First-principles data

With HSE06, we obtain for trigonal IrRhPd intermetallic in P-3m1 an average DOS within approximately ±0.2 eV of the Fermi level of 0.945 states/eV per atom. With r²SCAN+D3(BJ)-ATM+SOC, we obtain for tetragonal TiNbMoAl intermetallic in P4mm an average DOS within approximately ±0.2 eV of the Fermi level of 0.464 states/eV per atom and a Fermi-surface average of v$_{F}$ of 2.974 10⁵ m/s. With r2SCAN, we obtain for a (10-10) slab of trigonal Sc$_{2}$Rh$_{3}$Ga intermetallic in P-3m1 (slab thickness = 11.4 Å) an average DOS within approximately ±0.2 eV of the Fermi level of 0.434 states/eV per atom. With PBEsol, we obtain for a (100) slab of monoclinic La$_{5}$Ir$_{2}$Zn$_{5}$ intermetallic in C2/m (slab thickness = 11.5 Å) an average DOS within approximately ±0.2 eV of the Fermi level of 0.866 states/eV per atom. Calculations on the (110) surface of Fe3Co3Ni in I4mm (3.5 Å film) with r2SCAN yield an average DOS within approximately ±0.2 eV of the Fermi level of 0.921 states/eV per atom, a spin polarization near E$_{F}$ of -67.64 % and a maximum spin magnetic moment on a single atom of 3.184 μ_B. With r2SCAN, we obtain for a (11-20) slab of trigonal nickel gold indium antimonide (Ni$_{2}$AuInSb) in P3m1 (slab thickness = 8.5 Å) an average DOS within approximately ±0.2 eV of the Fermi level of 0.522 states/eV per atom. Calculations on a (110) slab of tetragonal MnFeCoPd intermetallic in P4mm (slab thickness = 7.7 Å) with GAM yield an average DOS within approximately ±0.2 eV of the Fermi level of 0.809 states/eV per atom, a spin polarization near E$_{F}$ of -62.28 % and a maximum spin magnetic moment on a single atom of 4.048 μ_B. With r2SCAN, we obtain for a (110) slab of Heusler TiPd$_{2}$In (slab thickness = 9.0 Å) an average DOS within approximately ±0.2 eV of the Fermi level of 0.865 states/eV per atom.